When a neutral Ga_{W} center in tetragonal GaCo2W (P4/mmm, #123) (supercell size: 32 atoms, reference: pure elements) is calculated with r2SCAN, the defect formation energy is 0.2 eV.
When a neutral Se_{S} center (site 2 of 4) in trigonal Zn3HgS2Se2 (P3m1, #156) (supercell size: 48 atoms, reference: pure elements) is calculated with PET-OMat-S (machine-learned potential), the defect formation energy is 0.1 eV.